Simulation summary

r2SCAN run on Mg2Pd5Ag2Au3 (C2/m) finished: volume = 16.1 Å³ per atom
PBEsol run on Cs2UO4 (I4/mmm), (100) surface, 10.9 Å film finished: ionization energy = 3.40 eV
PBEsol run on Mg2PdSn2 (I41/amd) finished: volume = 21.2 Å³ per atom
PBEsol run on tetragonal Al4ScY3 (P4/mmm), (110) surface, 9.9 Å film finished: work function = 3.33 eV
PBEsol run on tetragonal Cd5OS4 (I-4m2) finished: bulk modulus = 68 GPa
SCAN+rVV10 run on Rh2CoSb (I4/mmm), (100) surface, 7.9 Å film (remark: doubtful: it includes the strain energy of another functional's geometry) finished: surface energy = 1.91 J/m²
optB86b-vdW run on orthorhombic IrTa (Pmma), Au substituting for Ir (site 1 of 2), 1 in 12 finished: density of states within about 0.4 eV of the Fermi level = 0.755 states/eV per atom
HSE06 run on tetragonal AuPtW (P4/nmm), (110) surface, 9.8 Å film finished: work function = 4.82 eV
SOGGA run on Zr4RhCu3 (R-3m), Au substituting for Rh, 1 in 4 (remark: doubtful: it includes the strain energy of another functional's geometry) finished: substitution energy = 0.74 eV
vdW-DF-C09 run on CsKLi2Cd2O4 (Cm) finished: volume = 16.3 Å³ per atom
HSE06 run on W2S3Te, Se substituting for S (site 2 of 3) in a sheet, 8.33% Se finished: height between the outermost atoms = 3.485 Å, mean distance from the doped site to its 3 nearest neighbours = 2.519 Å, change in area per atom = 0.587 %
SevenNet-l3i5 (machine-learned potential) run on trigonal Pd2LaMgGe2 (P-3m1) finished: lowest optical phonon at the zone centre (negative if imaginary) = 69.78 cm⁻¹
PBEsol run on tetragonal Pb3Mn4Sc4Si (I4mm) finished: volume = 18.7 Å³ per atom
LDA run on CuRh2O4 (I41/amd), S substituting for O, 1 in 16 finished: density of states within about 0.4 eV of the Fermi level = 0.866 states/eV per atom, net spin moment of the cell = 0.002 μB, largest spin moment on one atom = 0.001 μB
r2SCAN run on TaMn2Ge (Fm-3m), (110) surface, 8.3 Å film finished: density of states within about 0.2 eV of the Fermi level = 0.506 states/eV per atom, spin polarisation near the Fermi level = -4.08 %, largest spin moment on one atom = 3.663 μB
r2SCAN run on tetragonal PtIr2 (I4/mmm), (100) surface, 9.6 Å film finished: mean distance to the nearest neighbour = 2.618 Å, distance between the film's outermost nuclei = 7.941 Å, shortest distance between two atoms = 2.578 Å
r2SCAN run on orthorhombic YbLaO3 (Pnma), (100) surface, 12.0 Å film (remark: 4f levels left out) finished: electron affinity = 1.85 eV
PBEsol run on hexagonal IrLi2Si3 (P6_3/mmc), (10-10) surface, 8.6 Å film finished: surface energy = 1.08 J/m²
rev-vdW-DF2 run on monoclinic Pb3O4 (P2_1/c) (remark: doubtful) finished: hole mass (harmonic mean over directions) = 2.850 m_e
r2SCAN run on monoclinic Ga4In2PAs5 (Cm), neutral As-site vacancy (site 2 of 5), 36-atom cell finished: mean outward shift of the defect site's first shell of neighbours = -0.159 Å, largest shift of a host atom = 0.725 Å
HSE06 run on tetragonal CuScOS (P4/nmm), (101) surface, 13.2 Å film finished: ionization energy = 5.07 eV
MS0 run on gamma-TeO2 (P2_12_12_1), P substituting for O (next to 1 Te), 6.25% P finished: calculated gap between filled and empty levels = 1.165 eV
PBEsol+DMFT run on trigonal CoFe5Mn2 (P3m1) finished: largest lasting moment of a d shell in the paramagnet = 0.493 μB, largest instantaneous moment of a d shell = 2.080 μB
HSEsol run on monoclinic Al2Co3Ag3 (Pm) finished: calculated band gap = 0.00 eV